First-principles data

r2SCAN+rVV10 run on α-cristobalite SiO2(101) with 4.9 single silanols per nm², band of the bend of OH bonded to Si (mixed with the Si-O stretch of OH bonded to Si; motion of the slab's own bonds; one mode per cell) at the reacting site before the step O-H* + InMe3 → O-InMe2* + CH4, 1.6 nm² cell (remark: not checked against measurements) finished: per-cell infrared absorption intensity for light polarized normal to the surface = 2.2 km/mol
rev-vdW-DF2 with HSE06 band edges run on α-As2Se3, Gd_As, on the 4e site with 3 Se neighbours at a mean 2.42 Å, with the pure elements as reservoirs (remark: not converged with the cell's size; the guest's 4f shell is frozen; not checked against measurements) finished: formation energy with the Fermi level at midgap = -3.54 eV, favored charge state for the Fermi level at the gap center = 0.00 e
DFT (PBEsol) run on Ba4Hf3O10 in the Ruddlesden-Popper structure, stress-free, space group I4/mmm, the ideal Ruddlesden-Popper cell's axes a ≤ b (remark: the same calculation in r2SCAN+rVV10 missed its lab check; its symmetry isn't settled) finished: fraction of the a-axis ionic permittivity due to the soft mode = 0.44, fractional soft-mode contribution to ε_ion along b = 0.44
HSE06 ΔSCF on r2SCAN geometries run on antiferrodistortive SrTiO3, vanadium substitutional on Ti, charge +1, atom: Ti with 6 O at 1.85 to 2.15 Å, 3.9 Å from the defect (remark: such values missed their lab check, which had only other elements) finished: ΔBE(Ti 2p) vs. defect-free bulk = -0.05 eV
ωB97X-D3(BJ) run on gas-phase protolysis Mo((CH3)3CN)2Cl2 + N2H4 → Mo((CH3)3CN)2(NH2NH)Cl + HCl finished: relative entropy ΔS of the singlet TS in step 1 of 2 at 298 K and 1 bar (separated reactants as zero) = -191.2 J/(mol K), change in zero-point energy from the free reactants to the transition state of step 1 of 2 on the singlet surface = 5.1 kJ/mol
PBE0-D3(BJ) on r2SCAN+rVV10 geometries run on Si40C44H60 model of a-SiC:H at 42 at% H, reaction Si-C + HBr → Si-Br + H-C of one molecule with one Si-C bond, at one 1.89 Å bond picked for a low product, with the attacked Si bonded to 4 C, and the leaving C to 1 H and 3 Si at angles of 84°, 113° and 116° to the bond (remark: the same calculation in r2SCAN+rVV10 missed its lab check on reaction energies; the glass is a bond-switching model) finished: energy change on reaction, starting from the free gas and the gas-free glass (negative when favoured) = -1.64 eV
optB88-vdW//rev-vdW-DF2 run on AlCl3 adsorbed on Al-terminated θ-CuAl2(001) precovered with 2.2 Me-amd per nm², 1.83 nm² cell, Me-amd: N,N'-dimethylacetamidinate (remark: the same calculation in rev-vdW-DF2 missed its lab check on clean surfaces; the layer has a lower arrangement that the search missed) finished: chemisorption or physisorption energy (negative if bound) = -2.47 eV
LC-ωPBE-D3(BJ)/SMD//B3LYP-D4 run on Ge–Ge bond oxidation in GeH2(GeH3)-GeH3 (a germanium cluster model) by Br2 in aqueous solution, 3 further explicit waters, etchant at 1 mol/L, one-step oxidation (remark: this method missed its lab check; ωB97M-V's barriers for Ge and SiGe are far above those from measured etch rates) finished: overall free-energy barrier ΔG‡ (25 °C, largest climb from the reactants or any earlier minimum) = 118.2 kJ/mol, log₁₀(k_TST/s⁻¹) per bond (25 °C, [etchant] = 1 M) = -7.9
DFT (PBEsol) run on Co [P63/mmc], step along [-12-10] on the (10-10) surface, unreconstructed, terrace ending in a close pair of planes, one layer high, from the vicinal (40-41) surface with terraces 15.8 Å wide, second lowest-energy edge termination in PBEsol, whose least coordinated atom is Co with 6 neighbours, mean over the Co atoms with 8 neighbours within 2.92 Å finished: outward displacement from the bulk position normal to the vicinal surface = -0.08 Å, average change from bulk in the lengths of bonds to neighboring atoms = -1.3 %, centroid of the occupied d-projected DOS with respect to EF = -2.05 eV, magnetic moment on the atom = 1.78 Bohr magnetons
HSE06-D3(BJ)//r2SCAN+rVV10 with a CCSD(T) cluster correction run on Si(110) whose top-layer Si atoms each carry one H, etch step OH(g) → OH (on the site's own Si and its neighbour Si), with the surface's Si-Si parted (the first reaction of OH• near the Si-Si back bond of (*Si)(*SiH)2Si(OH)), 1.25 nm² cell (remark: this method missed its lab check on barriers; a barrierless path may exist; a lower path may exist; another bond may react more easily; semilocal DFT tends to lower or remove radicals' barriers) finished: barrier height measured from the initial state of the reaction path = 0.17 eV, energy of the transition state relative to the isolated reactants = -1.72 eV, reverse reaction barrier = 0.18 eV
transition-state theory with Eckart tunneling on PBE0-D3(BJ)//ωB97X-D3(BJ) run on gas-phase ligand exchange between SiHCl(CH2CH3)2 and Zn(C2H5)2 to form SiH(CH2CH3)3 and Zn(C2H5)Cl (remark: not checked against measurements) finished: log10 of the bimolecular rate constant in cm³/(molecule·s) at 100 °C (high-pressure limit) = -30.1, log10 of the bimolecular rate constant in cm³/(molecule·s) at 200 °C (high-pressure limit) = -27.3, log10 of the bimolecular rate constant in cm³/(molecule·s) at 300 °C (high-pressure limit) = -25.4, log10 of the bimolecular rate constant in cm³/(molecule·s) at 400 °C (high-pressure limit) = -24.0
PBE0-D3(BJ)//ωB97X-D3(BJ) run on gaseous GaH2(hmds), name: (bis(trimethylsilyl)amido)dihydridogallium finished: vertical ionization energy = 8.49 eV
PBEsol ΔSCF on r2SCAN+rVV10 geometries run on hydroxyl-covered monoclinic HfO2(-111) with OH densities of 2.3 nm⁻² (terminal) and 2.3 nm⁻² (bridging), F atom (bonded to C) of intact adsorbed CH2F2, coverage 0.76 per nm² (remark: its lab check passed, but had no case like this) finished: F 1s binding energy (referenced to the vacuum level of the adsorbate-free surface, calibrated to one measured line) = 693.07 eV
transition-state theory with Eckart tunneling on PBE0-D3(BJ)//ωB97X-D3(BJ) run on gas-phase silylation YCp3 + SiH4 → Y(SiH3)Cp2 + CpH (remark: not checked against measurements) finished: log10 of the bimolecular rate constant in cm³/(molecule·s) at 100 °C (high-pressure limit) = -27.5, log10 of the bimolecular rate constant in cm³/(molecule·s) at 200 °C (high-pressure limit) = -24.3, log10 of the bimolecular rate constant in cm³/(molecule·s) at 300 °C (high-pressure limit) = -22.3, log10 of the bimolecular rate constant in cm³/(molecule·s) at 400 °C (high-pressure limit) = -20.8
DFT (PBEsol) run on P substituting for Ru at the Σ7 (321)[-111] symmetric tilt grain boundary in CsCl-type RuAl, 1.0 solute atoms per nm² (remark: not checked against measurements) finished: E_seg (best site, relative to the matching site in bulk RuAl, negative if bound) = -1.31 eV
PBEsol ΔSCF on HSE06 geometries run on a-HfO2/a-InGa3Zn2O8 stack, Ga atom (bonded to 4 O at 1.84 to 1.90 Å; 2.0 Å from the defect's centre; 1.8 Å into the amorphous InGa3Zn2O8 from the interface) at C on O's site with added H (charge +7; 2.9 Å into the amorphous InGa3Zn2O8 from the interface) in a stack (remark: atoms' shifts narrowly missed their lab check; one small model of the interface; includes a wider rearrangement of the stack; an unsure alignment; atoms move off their sites) finished: ΔBE (Ga 2p, same atom, with defect minus without) = 1.46 eV, ΔEB^initial(Ga 2p) vs. the same atom without the defect = 1.33 eV, core-hole screening contribution to the Ga 2p shift with respect to the same atom in the absence of the defect = 0.13 eV